{"compound": "Sc2GaN3", "space_group": "I4/mmm, no. 139", "system": "ε = -4.5% along [001], all other strain components zero", "method": "PBE", "m_h* (harmonic average over directions) [m_e]": 0.366}